First-principles data

formula  space group  functional  remark  calculated band gap [eV]
Pm2PrK3O6  C2/m, #12  HSE06 hybrid DFT  4f levels left out  5.2
BiInPt2  P-6m2, #187  HSE06 hybrid DFT  -  0.0
ordered Ga0.875Al0.125As  F-43m, #216  GW (G0W0 from r²SCAN)  -  1.6
(C4H6O2N2)(C2H2O4)·2H2O  P-1, #2  HSE06 hybrid DFT  -  5.4
BiInAu2  Pm, #6  HSE06 hybrid DFT  -  0.0
GaIr2LaSi  I4mm, #107  HSE06 hybrid DFT  -  0.0
Cu2CsAtCl2  P2_1/m, #11  HSE06 hybrid DFT  -  3.0
K3Tl2NpS6  C2/m  r²SCAN+rVV10  -  0.0
CsLi2ErI6  R-3  r²SCAN+rVV10  4f levels left out  3.8
C14H14MnN10  P-1, #2  HSE06 hybrid DFT  -  2.3
MnPaGe2O8  I-4m2  HSE06 hybrid DFT  -  1.0
PuFeF5  C2/c, #15  HSE06 hybrid DFT  -  3.4
AuCu3-type Bi3La  -  r²SCAN+rVV10  -  0.0
CaNaGeBr5  C2/c, #15  HSE06 hybrid DFT  -  4.0
NbAsO4  P2_1, #4  HSE06 hybrid DFT  -  4.0
C4H6O2S2  P-1, #2  HSE06 hybrid DFT  -  3.7